Compound; Case; Theory; Remark; ⁷¹Ga quadrupole coupling C_Q (eQV_zz/h) [MHz]
glassy InGaZnO4; "Ga atom (bonded to 4 O; 2.81 Å from the defect) at an O vacancy holding one H (charge -1; as H on metal; the missing O was bonded to 2 Ga and 1 Zn; nearest metals Ga at 1.6 Å, Zn at 1.6 Å, Ga at 1.9 Å, Zn at 3.6 Å and Ga at 3.8 Å)"; LAK on r2SCAN geometries; "such values missed their lab check; a learned potential made the glass; metals trap two of the electrons, and in HSE06 such forms are almost never as stable as charge +1; includes a lasting rearrangement of the glass"; -9.4